Computed values

Calculations on the Ga3Al2AsSb4(010) surface [Cm] (4.3 Å thick film) with rev-vdW-DF2 yield an electron affinity χ of 3.8 eV.

Calculations on the (11-20) surface of Cd2SSe [P3m1] (8.4 Å film) with PBEsol+D3 yield an electron affinity χ of 4.1 eV.